According to VASP (PBE), Sb in Si(001) under +0.5% strain exposed to Br at Δμ_Br = −0.5 eV has a surface free energy γs of 0.797 J/m², a chemical potential for surface clearing of -0.947 eV, a mean surface stress τ of -0.0253 N/m and a chemical-potential margin to the nearest phase boundary of 0.41 eV.